Computed values

Compound & Symmetry & System & Theory & Remark & Electron band mass [m₀] & expt. \\
\hline
GeSi3O8 & C2/m & +1% biaxial strain in the (001) plane & SCAN & - & 0.44 & - \\
MgCd2ZnSe4 & #44 & - & PBEsol & - & 0.09 & - \\
MgYGaO4 & #107 & - & PBEsol & - & 0.35 & - \\
NaAgH2O2 & #18 & uniaxial strain ∥ [100]: +3%, transverse dimensions constant & PBEsol & - & 1.71 & - \\
SnGeSi8C10 & #6 & - & GLLB-SC & - & 0.34 & - \\
Tl2YAuCl6 & #225 & - & PBEsol & - & 0.48 & - \\
Sn2NBr & - & 2D form, uniaxial strain ε_yy = +0.8%, y in-plane and ⊥ shortest lattice vector & PBE & doubtful & 0.28 & - \\
Pb8S2Se3Te3 & Pm & - & PBEsol & - & 0.48 & - \\
Li6PAs & #187 & (10-10) biaxial strain, ε = +4.5% & PBE & - & 0.31 & - \\
Mn2PBr & #166 & - & PBE & - & 0.69 & - \\
RbKS3 & #36 & - & PBEsol & - & 0.60 & - \\
TiSn2SiO8 & #156 & - & PBEsol & - & 0.73 & - \\
RbBe2BO3F2 & #155 & uniaxial strain ∥ [0001]: -3%, transverse dimensions constant & LDA & - & 0.54 & - \\
gold(I) chloride & - & 2D form, +1% in-plane biaxial strain & PBE+D3 & - & 2.57 & - \\
Sn3GeO8 & #12 & uniaxial [010] strain of -0.8% & PBE & - & 0.18 & - \\
BVO4 & I-4 & - & PBEsol & - & 2.64 & - \\
WMoS4 & #6 & (001) biaxial strain, ε_∥ = +2.25%, ε_⊥ = 0 & PBE+D3(BJ) & doubtful & 0.55 & - \\
alpha-BiB3O6 & C2 & +2.25% biaxial strain in the (100) plane & mBJ & - & 1.26 & - \\
normal spinel magnesium gallate & - & (001) biaxial strain, ε_∥ = -3%, ε_⊥ = 0 & PBE & - & 0.29 & - \\
InBiS2 & #156 & - & r2SCAN & - & 0.94 & - \\
germanium monoxide & #62 & - & rev-vdW-DF2 & doubtful & 0.57 & - \\
Tl2In2IClBr2 & #99 & - & LAK & doubtful & 0.23 & - \\
Ge3Hf3N8 & #174 & (0001) biaxial strain, ε = -1% & PBE & - & 0.32 & - \\
beta-silicon nitride & #176 & at 5 gigapascals & GFN1-xTB (tight binding) & - & 1.25 & Si3N4 (amorphous): electron mass 0.5 m_e (film, approximate value) \\